Calculated properties

## RbK2GdV2O8 (P-3m1)
DFT (r2SCAN) results
effective mass of holes in the a–b plane: 5.4 m0
m_h* along c: 4.4 m0

## Bi₂BrS₄Sb (C2/m)
r²SCAN+rVV10 results
hole eff. mass (4° from c): 0.29 m0
hole effective mass along the b axis: 0.30 m0
hole effective mass m_h* at 4° from the (100) normal: 0.41 m0